Computed values

| Crystal | Symmetry | System | Theory | Remark | Result |
|---|---|---|---|---|---|
| bare Cu(100) surface | - | ordered monolayer of the alcohol C8H18O (R-OH → RO* + ½ H2, R = octyl), grafting density 4.51 molecules/nm², 2 per simulation cell | rev-vdW-DF2 | - | count of tail torsion angles in the gauche state 0 per cell; average number of molecule–surface bonds 4 per molecule; average distance from the adsorbate's O to the surface Cu atoms it is bonded to 2.18 Å |
| amorphous phase of In-Ga-Zn-O with 1:1:2 cation stoichiometry | - | Ga atom (neighbours O at 1.83, 1.84 and 1.85 Å; H at 1.62 Å; nearest metal Ga at 3.08 Å; 1.62 Å from the defect) at an O vacancy with one H 3.1 Å away (charge -1; as H on metal; the missing O was bonded to 2 Ga and 1 Zn; the metals nearest to the vacant site are In at 1.8 Å, Zn at 2.1 Å, Ga at 2.7 Å, In at 3.0 Å and Ga at 3.1 Å) | HSE06 ΔSCF on r2SCAN geometries | not checked against measurements; a learned potential made the glass; it may ionize in a larger cell; metals trap two of the electrons, and in HSE06 such forms are almost never as stable as charge +1; without the cell's charged background, about 0.2 eV higher per unit of positive charge | gallium 2p core-level binding energy minus its mean value in the film without defects -0.18 eV |
| hydrogenated silicon-rich silicon nitride (SRN, a-SiN:H, H atomic fraction 13%) represented by Si52N56H16 | - | reaction Si-Si + H2 → Si-H + H-Si of one molecule with one Si-Si bond, at one 2.43 Å bond picked as typical, with the attacked Si bonded to 1 H, 2 N and 1 Si, and the leaving Si to 3 N and 1 Si at angles of 91°, 98° and 145° to the bond, with the molecule beside it, before it reacts | r2SCAN+rVV10 | the glass is a bond-switching model | Bader charge on the attacked Si atom 2.26 e; partial charge (Bader) on the leaving Si 2.22 e; QTAIM charge of the molecule's attacking H atom -0.02 e; QTAIM charge of the transferred H atom 0.01 e |
| amorphous phase of In-Ga-Zn-O with 1:3:2 cation stoichiometry | - | O atom (bonded to 2 Ga and 1 Zn; 3.16 Å from the defect) at an O vacancy (charge +2; the missing O was bonded to 2 Ga and 1 Zn; nearest metals Ga at 1.9 Å, Zn at 2.6 Å, Ga at 2.6 Å, Ga at 3.3 Å and Zn at 3.4 Å) | r2SCAN | not checked against measurements; a learned potential made the glass; without the cell's charged background, about 0.2 eV higher per unit of positive charge; with the core hole its sign may differ | O 1s BE shift (initial state only) vs. mean O BE of the defect-free film 0.18 eV; ΔE_B(O 1s, initial state) with respect to the same site in the defect-free cell 0.06 eV |
| H interstitial in amorphous In-Ge-O (In:Ge = 5:1) | - | 155-atom model no. 2 | HSE06 (relaxed in HSE06) | a learned potential made the glass; not checked against measurements; the RPA puts such levels lower in energy; corrected for the glass's own relaxation | E_c − E(+1/-1) between the ground-state sites of the two charge states (q = -1: hydride only) -1.48 eV; trap depth below E_C of the (+1/-1) level, with the energetically preferred site taken for each charge -0.92 eV |
| free-standing HfO2 slab (parent phase: polar orthorhombic Pca21, orientation: (100), cation layers: 6) | - | polar axis: c, adsorbed HF: 1 per face, cell area: 25 Å² | PBEsol on r2SCAN+rVV10 geometries | not checked against measurements; the bare film is only metastable | [E(slab + n HF) − E(bare slab) − n E(HF)]/n -2.386 eV |
| H interstitial in amorphous Sn-Zn-O (Sn:Zn = 1:1) | - | 155-atom model no. 6 | HSE06 (relaxed in HSE06) | a learned potential made the glass; the activation energy is too high, to judge by measurements on In-Ga-Zn oxides | minimax barrier for long-range diffusion starting at the lowest-energy site, charge state +1 1.23 eV |
| La2O3(0001) (hexagonal, hydroxylated, 10.0 OH/nm²) | - | band of the O-H stretch of weakly hydrogen-bonded OH bonded to three La (one mode per cell) at the reacting site after the step O-H* + O-HfCl3* → (O)2HfCl2* + HCl (earlier: HfCl4 binds at O-H and loses Cl as HCl), 1.2 nm² supercell | rev-vdW-DF2 | such values missed their lab check in r2SCAN+rVV10; one of several forms of this termination; the product may have lower forms | harmonic vibrational wavenumber ν̃ 3636 cm-1 |
| ZrSiO4 | I41/amd | Al on Si's site next to Y on Zr's site, charge -1, spin 1/2, about Cs symmetry, nucleus: Zr with 8 O at 2.11 to 2.28 Å, 2.28 Å from the atom with the most spin | HSE06 | - | C_Q(⁹¹Zr) -16.6 MHz; EFG asymmetry parameter η 0.39; ∫(ρ↑ − ρ↓) dV over the atom's Voronoi cell -0.012 electrons; s-projected spin magnetization within the atom's PAW sphere -0.002 electrons; integrated p spin density inside the atomic PAW sphere -0.001 electrons; d-orbital spin population in the atom's PAW sphere -0.009 electrons |
| the gas-phase dissociation PdH(hfac)⁻ → Pd(hfac) + H⁻ | - | hfac: hexafluoroacetylacetonato | ωB97M-V//ωB97X-D3(BJ) | not checked against measurements | energy change on dissociation at 0 K 3.88 eV |
| wurtzite GaN | - | oxygen-tin pair (ON–SnGa), lowest-energy configuration for each charge state | r2SCAN | the pair may not be bound; not checked against measurements | relaxation volume for q = +2, E_F at the VBM 8.9 Å^3; relaxation volume (charge state +2, electron reservoir at the CBM) 20.3 Å^3; linear strain dependence of the formation energy under in-plane biaxial tension on (001), defect charge +2, Fermi level pinned at the valence band edge -235 meV/%; lowest slope of formation energy vs. tensile strain among defect orientations, uniaxial stress along [100], charge +2, Fermi level at the valence band maximum -83 meV/%; formation energy change per unit tensile strain under [100] uniaxial stress, highest value over orientations, q = +2, E_F at the valence band maximum -77 meV/% |
| borophosphosilicate glass with three B and two P to 14 Si (modelled as Si28B6P4O75) | - | reaction B-O + HBr → B-Br + H-O of one molecule with one B-O bond, at one 1.37 Å bond picked for a low transition state, with the attacked B bonded to 3 O, and the leaving O to 1 B and 1 Si at an angle of 118° to the bond | r2SCAN+rVV10 | barely checked against measurements; the glass is a bond-switching model; probably about 0.2 eV too low, to judge by coupled cluster on molecules; the attacked bond doesn't fully break | TS energy (relative to the isolated molecule and bare glass) 0.64 eV; activation energy relative to the molecule's lowest-energy state next to the bond 1.06 eV |
| SnO2 (P42/mnm) with Br on 1.04% of the O sites (5.7×10²⁰ cm⁻³) | - | periodic array of neutral dopants, at the undoped r2SCAN lattice, site symmetry mm2, no spin-orbit coupling | TASK on r2SCAN geometries | the same calculation in HSE06 missed its lab check; another form is close in energy, and other methods may prefer it | computed doped-minus-undoped band gap difference using the host-like band edges -0.034 eV |
| hexagonal BN | - | boron-magnesium pair (BN–MgB), at the measured lattice, charge -1, atom: B with 3 B at 1.62 to 1.87 Å, part of the defect | HSE06 ΔSCF on r2SCAN geometries | such values missed their lab check, which had only other elements | B 1s core-level shift relative to the perfect crystal -3.51 eV |
| clean Co(0001) surface | - | Si atom (in C5H16NSi2; bonded to N and 2 C, and to Co of the surface) of reacted SiMe3(NHSiMe3) (split into C5H16NSi2 (on Co) and CH3 (on Co)), adsorbed at a surface density of 0.68 × 10¹⁴ per cm² | PBEsol ΔSCF on r2SCAN+rVV10 geometries | not checked against measurements; other products may be lower | core-level Si 2p3/2 binding-energy shift (relative to Si bonded to N and 3 C in gaseous SiMe3(NHSiMe3), after adding the adsorbate-free surface's work function) -0.85 eV |
| the reaction Ni(iPr-amd)2(g) + 2 SiH4(g) → NiSi2(s) + 2 CH3CH(CH3)NCHCH3(g) + 2 CH3CN(g) + C2H4(g) + 5 H2(g) | - | iPr-amd: N,N'-diisopropylacetamidinate | rev-vdW-DF2 | this method missed its lab check, putting depositions too far uphill | electronic energy of reaction 1.78 eV; Gibbs free energy of reaction at 200 °C and 1 bar partial pressure of each gas -3.88 eV; Gibbs free energy of reaction at 300 °C and 1 bar partial pressure of each gas -4.90 eV; Gibbs free energy of reaction at 400 °C and 1 bar partial pressure of each gas -5.93 eV |
| β-Si3N4(0001) functionalized with NH2 at 6.0/nm² and NH at 6.0/nm² | - | those unreacted N-H bonds that were held in place (23 per cell) around the step N-H* + B2H6 → N-B2H5* + H2, 1.5 nm² supercell | finite-field PBEsol | not checked against measurements; the product may have lower forms; each bond is taken as a local mode | post-reaction IR intensity summed over their stretching modes, with the field perpendicular to the surface 190 km/mol |
| ZB GaAs | - | interstitial iron (Fe_i), charge +1, spin 3/2, about C3v symmetry, nucleus: Ga with 4 As at 2.45 to 2.47 Å, 4.74 Å from the atom with the most spin, mean of 3 alike | PBEsol on HSE06 geometries | the isotropic part lacks core polarization | isotropic hyperfine parameter a(⁶⁹Ga) 6.93 MHz; ⁶⁹Ga anisotropic hyperfine parameter b (A∥ = a + 2b) 0.66 MHz |
| reaction Rh(CH2CHCHCH)(Cp)* → Rh(Cp)* + CH2CHCHCH* on Rh(100) | - | - | harmonic transition-state theory on RPBE//rev-vdW-DF2 | the barrier may be too low, as DFT didn't follow the whole path | log10 of the reverse rate coefficient in s⁻¹ per surface site at 300 °C, for unit coverages of the reacting species -0.6 |
| the reaction SiH3N(CH3)2* → N(CH3)2* + SiH3* on Si-terminated PtSi(011) (axes b < a < c) precovered with 3.8 CH2CHCH2 per nm² | - | 1.58 nm² cell | optB88-vdW//rev-vdW-DF2 | the same calculation in rev-vdW-DF2 missed its lab check on clean surfaces' barriers | barrier height from the adsorbed reactant to the transition state 0.33 eV |
| amorphous InGaZnO4 surface with 6.9 OH groups per nm² | - | band of the twist of SiH2 bonded to N and O (mixed with the C-C stretch of CH3 bonded to C; one mode per cell) at the reacting site before the step O-SiH2(NHtBu)* + H2O → O-SiH2(OH)* + tBuNH2 (earlier: SiH2(NHtBu)2 binds at O-H and loses NHtBu as tBuNH2), 1.2 nm² supercell | rev-vdW-DF2 | not checked against measurements; one small patch, and a learned potential made the glass | infrared band strength per cell for out-of-plane polarisation 0.0 km/mol |
| α-cristobalite SiO2(101) slab with single (Q3) silanols at a coverage of 4.9 nm⁻² | - | C atom (in C10H29N4Ta; bonded to 3 H and N; one of 6 alike) of reacted Ta(NtBu)(NMe2)3 (turned into C10H29N4Ta (with H2 from the slab, on O)), adsorbed at a surface density of 0.61 × 10¹⁴ per cm² | HSE06 ΔSCF on r2SCAN+rVV10 geometries | not checked against measurements; other products may be lower | core-level C 1s binding-energy shift (relative to C bonded to 3 H and N in gaseous Ta(NtBu)(NMe2)3, a mean over 6 such atoms) 0.65 eV |
| BAs (F-43m) at 3.12% Sn occupancy of the B site (1.1×10²¹ Sn atoms per cm³) | - | periodically repeated neutral dopants, lattice constants fixed at the undoped r2SCAN values, no SOC | LAK on r2SCAN geometries | the same calculation in HSE06 missed its lab check | Fermi energy referenced to the VBM 1.851 eV; electron optical effective mass 0.392 m₀; ω_p (unscreened) 2.00 eV |
| palladium interstitial in amorphous InGaZnO4 | - | charge state +2, E_F at midgap, averaged over the lowest-energy site of each cell | r2SCAN+rVV10 on r2SCAN geometries | not checked against measurements; a learned potential made the glass | solution energy relative to bulk Pd -0.20 eV; solution energy (atomic Pd reference) -4.64 eV |
| amorphous ternary oxide containing indium and gallium in a mole ratio of 3 to 1 | - | In atom (bonded to 6 O; 3.78 Å from the defect) at an O vacancy with one H 3.2 Å away (charge -1; as H on metal; the missing O was bonded to 4 In; the metals nearest to the vacant site are In at 1.8 Å, In at 1.8 Å, In at 2.4 Å, In at 3.8 Å and In at 3.8 Å) | r2SCAN | not checked against measurements; a learned potential made the glass; metals trap two of the electrons, and in HSE06 such forms are almost never as stable as charge +1; without the cell's charged background, about 0.2 eV higher per unit of positive charge; with the core hole its sign may differ | In 1s BE shift (initial state only) vs. mean In BE of the defect-free film -0.20 eV; ΔE_B(In 1s, initial state) with respect to the same site in the defect-free cell -0.06 eV |
| rutile TiO2 | P42/mnm | substitutional nickel impurity at the titanium site (NiTi), total magnetic moment 1 μB for q = -1 and 2 μB for q = -2 | HSE06 | depends on the cell's size | mass-weighted atomic displacement between the relaxed -1 and -2 charge states 2.70 amu^½ Å; ΔR_max between charge states -1 and -2 0.15 Å |
| bare Ru(10-10) | - | ordered monolayer of the amine C6H7N (R-NH2 → RNH2*, R = phenyl), 3.49 molecules per nm², 2 per cell | BEEF-vdW on rev-vdW-DF2 geometries | not checked against measurements | WF of the uncoated surface 4.96 eV |
| gaseous RhFCl | - | name: chlorofluororhodium | binary-encounter-Bethe (BEB) theory on G0W0 levels//ωB97X-D3(BJ) | not checked against measurements | maximum total electron ionization cross section σ_max 9.90 Å²; electron energy at the ionization cross section maximum 84 eV |
| amorphous phase of In-Ga-Zn-O with 1:1:4 cation stoichiometry | - | O atom (bonded to 2 Ga and 1 Zn; 2.83 Å from the defect) at an O vacancy holding two H (charge +2; as one H on metal and a hydroxyl; the missing O was bonded to 1 In, 1 Ga and 2 Zn; nearest metals Ga at 1.9 Å, Zn at 2.0 Å, In at 2.6 Å, Ga at 3.3 Å and Zn at 3.5 Å) | HSE06 on r2SCAN geometries | such values missed their lab check; a learned potential made the glass; the structure isn't a minimum in HSE06; the sign means little, as η is near 1 | ¹⁷O QCC (C_Q) 4.17 MHz |
| NbP | I41md | NbAs-type, (001)[110] shear, other stress components relaxed | RPBE | not checked against measurements | shear strain (engineering) at peak stress 21 % |
| sinoite (Si2N2O) | - | boron-nitrogen pair (BSi–NO), C1 geometry, q = +2 | r2SCAN | the ground state's spin is unsure | N-N bond distance at the defect site 1.279 Å; shortest B–N bond length at the defect 1.383 Å; net integrated spin magnetization 0 μ_B |
| Os | P63/mmc | substitutional iridium (IrOs) | r2SCAN | not checked against measurements | solution energy of Ir relative to bulk Ir -0.03 eV |